{"formula": "lanthanum scandium tantalum oxide La₂ScTaO₇", "sg": "Cmmm, orthorhombic", "xc": "DFT (PBE)", "V/N [Å³/atom]": 14.5}